DFT results

Crystal & Case & Theory & Remark & Result \\
\hline
bare MgO(100) & surface Mg atom (bonded to 5 O, and to N of the adsorbate; 0.1 Å above the adsorbate-free surface's top heavy atom) beside intact adsorbed SiH3(NMe2), coverage 0.71 per nm² & HSE06 ΔSCF on r2SCAN+rVV10 geometries & its lab check passed, but had no case like this & Mg 2p3/2 CLS relative to the substrate component 0.66 eV \\
near-interfacial V_O center in the SiO$_{2}$ (amorphous)/β-Ga$_{2}$O$_{3}$($\bar{2}$01) stack & 1.0 Å into the β-Ga2O3 from interface 1, at a site bonded to 3 Ga & HISS & one site in one model; a metastable level in HSE06; the same calculation in HSE06 missed its lab check & E(+2/+1) − E$_{V}$(β-Ga$_{2}$O$_{3}$) 3.29 eV; E(+1/0) − E$_{V}$(β-Ga$_{2}$O$_{3}$) 2.97 eV \\